We ran HSE06 on the tetragonal Ni4ZnAl3(110) surface [P4/mmm] (4.0 Å thin film) (remark: doubtful: it includes the strain energy of another functional's geometry) and found that its surface energy is 1.74 J/m².
When the tetragonal Ta8Co(110) surface [I4/mmm] (13.5 Å thin film) is calculated with HISS (remark: doubtful: it includes the strain energy of another functional's geometry), the surface energy is 2.89 J/m².
When the rhombohedral Ti2TaNbC3(11-20) surface [R3m] (6.2 Å thin film) is calculated with r²SCAN+SOC (remark: doubtful: it includes the strain energy of another functional's geometry), the surface energy is 3.33 J/m².
When the monoclinic Pb2Sn2SeTe3(100) surface [C2/m] (21.8 Å thin film) is calculated with PET-MAD-S 1.6 (machine-learned potential), the surface energy is 0.39 J/m².
When the monoclinic Ba3IrO6(010) surface [C2/m] (9.0 Å thin film) is calculated with HSE06 (remark: not the ground state; doubtful: it includes the strain energy of another functional's geometry), the surface energy is 0.89 J/m².
We ran PET-OMAD-S (machine-learned potential) on the orthorhombic HgSe(001) surface [Pmmn] (6.4 Å thin film) and found that its surface energy is 0.29 J/m².
When the (110) surface of MgHfIr2 [Fm-3m] (8.9 Å film) is calculated with PET-OMat-S (machine-learned potential), the surface energy is 1.91 J/m².
When the (110) surface of SrCa2Al [P4/mmm] (8.0 Å film) is calculated with HSE06 (remark: doubtful: it includes the strain energy of another functional's geometry), the surface energy is 0.47 J/m².
When the monoclinic Sr2SnS3(001) surface [C2/c] (15.9 Å thin film) is calculated with SG4 (remark: doubtful: it includes the strain energy of another functional's geometry), the surface energy is 0.43 J/m².
We ran HSE06 on the (110) surface of Y5CuGa4 [P4/mmm] (4.9 Å film) (remark: doubtful: it includes the strain energy of another functional's geometry) and found that its surface energy is 1.06 J/m².
We ran SevenNet-0 (machine-learned potential) on the delafossite CuGaO2(10-10) surface (5.1 Å thin film) and found that its surface energy is 1.00 J/m².
When the rhombohedral ScHfP2(10-10) surface [R-3m] (4.2 Å thin film) is calculated with r²SCAN+SOC (remark: doubtful: it includes the strain energy of another functional's geometry), the surface energy is 1.49 J/m².
When the rhombohedral Mg2LaZn2Sn2(11-20) surface [R-3m] (9.4 Å thin film) is calculated with MACE-MPA-0 (machine-learned potential), the surface energy is 0.53 J/m².
When the (001) surface of LaAl3O6 [C2/c] (10.9 Å film) is calculated with LDA (remark: doubtful: it includes the strain energy of another functional's geometry), the surface energy is 1.79 J/m².
When the tetragonal AlP(001) surface [P4_2/mnm] (11.7 Å thin film) is calculated with r2SCAN, the surface energy is 0.95 J/m².
When the rhombohedral Hg3Zn2Te5(11-20) surface [R3m] (6.7 Å thin film) is calculated with HISS (remark: doubtful: it includes the strain energy of another functional's geometry), the surface energy is 0.22 J/m².